Simulation summary

- tetragonal NbRhCoO6 (space group P42nm, no. 102): HSE06 maximum absolute local magnetic moment on Rh (atomic-sphere integration) 0.52 μ_B, maximum absolute local magnetic moment on O (atomic-sphere integration) 0.10 μ_B
- monoclinic V2TlCs3Cl9 (space group C2/m, no. 12): HSE06 maximum absolute local magnetic moment on V (atomic-sphere integration) 2.38 μ_B
- hexagonal NiRbCl3 (space group P63/mmc, no. 194): HSE06 maximum absolute local magnetic moment on Ni (atomic-sphere integration) 1.68 μ_B [experimental value: ordered moment = 1.5 μB (hexagonal, for Ni, 4.2 K)]
- SnVO2 (space group C2/m): HSE06 maximum absolute local magnetic moment on V (atomic-sphere integration) 1.55 μ_B
- triclinic V5FeO12 (space group P1, no. 1): HSE06 maximum absolute local magnetic moment on Fe (atomic-sphere integration) 3.42 μ_B, maximum absolute local magnetic moment on V (atomic-sphere integration) 1.87 μ_B
- monoclinic FeSe2O6 (space group P21/c, no. 14): HSE06 maximum absolute local magnetic moment on Fe (atomic-sphere integration) 3.46 μ_B
- monoclinic TiMgI4 (space group P2/m, no. 10): HSE06 maximum absolute local magnetic moment on Ti (atomic-sphere integration) 1.68 μ_B
- rhombohedral CoAg3Na3Cl8 (space group R-3m, no. 166): HSE06 maximum absolute local magnetic moment on Co (atomic-sphere integration) 2.71 μ_B
- triclinic C26H24Br2CuN4O8 (space group P-1, no. 2): HSE06 maximum absolute local magnetic moment on Cu (atomic-sphere integration) 0.74 μ_B
- trigonal AgSrIO6 (space group P312, no. 149): HSE06 maximum absolute local magnetic moment on Ag (atomic-sphere integration) 0.79 μ_B, maximum absolute local magnetic moment on O (atomic-sphere integration) 0.20 μ_B
- C14H14CuN8O12 (space group P-1): HSE06 maximum absolute local magnetic moment on Cu (atomic-sphere integration) 0.78 μ_B
- hexagonal Fe2Ba3TeO9 (space group P63mc, no. 186): HSE06 maximum absolute local magnetic moment on Fe (atomic-sphere integration) 3.90 μ_B
- KCe(SO4)2 (space group P-1): HSE06 maximum absolute local magnetic moment on Ce (atomic-sphere integration) 0.95 μ_B
- monoclinic SnCoF4 (space group C2, no. 5): HSE06 maximum absolute local magnetic moment on Co (atomic-sphere integration) 2.63 μ_B
- triclinic Fe2SrRbBr8 (space group P1, no. 1): HSE06 maximum absolute local magnetic moment on Fe (atomic-sphere integration) 3.92 μ_B, maximum absolute local magnetic moment on Br (atomic-sphere integration) 0.16 μ_B
- orthorhombic IrAlO4 (space group Cmmm, no. 65): HSE06 maximum absolute local magnetic moment on Ir (atomic-sphere integration) 0.85 μ_B, maximum absolute local magnetic moment on O (atomic-sphere integration) 0.15 μ_B
- monoclinic MnPb2Br6 (space group C2/m, no. 12): HSE06 maximum absolute local magnetic moment on Mn (atomic-sphere integration) 4.57 μ_B
- tetragonal NiRb2Br5 (space group I4mm, no. 107): HSE06 maximum absolute local magnetic moment on Ni (atomic-sphere integration) 1.24 μ_B
- Na2Ni2TeO6 (space group C2/m): HSE06 maximum absolute local magnetic moment on Ni (atomic-sphere integration) 1.70 μ_B
- orthorhombic ZnNaRb2As2 (space group Ibam, no. 72): HSE06 maximum absolute local magnetic moment on As (atomic-sphere integration) 0.24 μ_B
- orthorhombic Ti2YO5 (space group Pmmn, no. 59): HSE06 maximum absolute local magnetic moment on Ti (atomic-sphere integration) 0.46 μ_B
- orthorhombic Sc2S (space group Pnma, no. 62): HSE06 maximum absolute local magnetic moment on Sc (atomic-sphere integration) 0.23 μ_B
- monoclinic CrInRbCl6 (space group C2, no. 5): HSE06 maximum absolute local magnetic moment on Cr (atomic-sphere integration) 3.46 μ_B
- monoclinic NpRb2O2F4 (space group C2/m, no. 12): HSE06 maximum absolute local magnetic moment on Np (atomic-sphere integration) 0.81 μ_B
- SrSn2F11 (space group Cmmm): HSE06 maximum absolute local magnetic moment on F (atomic-sphere integration) 0.87 μ_B
- trigonal UTlNaBr6 (space group P-31c, no. 163): HSE06 maximum absolute local magnetic moment on U (atomic-sphere integration) 1.95 μ_B
- cubic VTiF6 (space group Fm-3m, no. 225): HSE06 maximum absolute local magnetic moment on V (atomic-sphere integration) 2.15 μ_B, maximum absolute local magnetic moment on Ti (atomic-sphere integration) 0.14 μ_B
- triclinic Li2Mg2MnFeP4O16 (space group P1, no. 1): HSE06 maximum absolute local magnetic moment on Fe (atomic-sphere integration) 4.04 μ_B, maximum absolute local magnetic moment on Mn (atomic-sphere integration) 3.33 μ_B
- orthorhombic FeBrCl2 (space group Imma, no. 74): HSE06 maximum absolute local magnetic moment on Fe (atomic-sphere integration) 3.96 μ_B, maximum absolute local magnetic moment on Br (atomic-sphere integration) 0.22 μ_B, maximum absolute local magnetic moment on Cl (atomic-sphere integration) 0.18 μ_B
- LaAg3Ti4O12 (space group Im-3): HSE06 maximum absolute local magnetic moment on Ag (atomic-sphere integration) 0.34 μ_B
- monoclinic PtCuCl5 (space group C2/c, no. 15): HSE06 maximum absolute local magnetic moment on Cu (atomic-sphere integration) 0.25 μ_B
- GdAg2FeO4 (space group P-3m1): HSE06 maximum absolute local magnetic moment on Gd (atomic-sphere integration) 6.84 μ_B, maximum absolute local magnetic moment on Fe (atomic-sphere integration) 4.11 μ_B